Computed values

DFT (PBEsol) run on ZrVGe (space group P4/nmm) finished: volume = 16.4 Å³/atom
MACE-MPA-0 (machine-learned potential) run on HfRuVSi2 (space group I-4m2) finished: lowest optical phonon at the zone centre (negative if imaginary) = 58.18 cm⁻¹
rev-vdW-DF2 run on HfZrMoTe6 (space group P3m1) finished: density of states within about 0.2 eV of the Fermi level = 0.430 states/eV per atom
DFT (PBEsol) run on MgNiP (space group P4/nmm) finished: resistivity times mean free path, ρλ (in the basal plane) = 11.55 10⁻¹⁶ Ω m², resistivity times mean free path, ρλ (along c) = 14.81 10⁻¹⁶ Ω m², Poisson's ratio (Hill average) = 0.276, longitudinal speed of sound in a polycrystal = 6.538 km/s, transverse speed of sound in a polycrystal = 3.637 km/s, elastic Debye temperature = 501.7 K
DFT (PBEsol) run on Fr₂CsAuF₆ (space group Fm3̄m) finished: volume = 22.7 Å³/atom
DFT (PBEsol) run on ordered Sr₀.₅Ca₁.₅N₂H (space group P1) finished: volume = 15.1 Å³/atom
TASK run on Rb₂NaRhI₄Br₂ (space group C2/m), at 1 GPa finished: theoretical smallest direct gap = 1.727 eV
PBEsol+DMFT run on Mn₂B (dimanganese boride) (space group I4/mcm) finished: largest lasting moment of a d shell in the paramagnet = 0.352 μB, largest instantaneous moment of a d shell = 1.978 μB, mass enhancement of the quasiparticles = 1.469
HSE12 run on ZrRuSn (space group P6̄2m) (remark: doubtful) finished: theoretical smallest direct gap = 0.608 eV
DFT (r2SCAN) run on CaLaAgTe₃ (space group P2₁/m) (remark: without LO-TO splitting) finished: top optical phonon = 187 cm-1
BLYP run on Al₃B₂As₅ (space group I4̄m2) finished: theoretical band gap = 0.83 eV
DFT (PBEsol) run on ordered Zn₀.₂₅Hg₀.₇₅Se₀.₅S₀.₂₅Te₀.₂₅ (space group Pm) finished: energy of formation = -0.27 eV/atom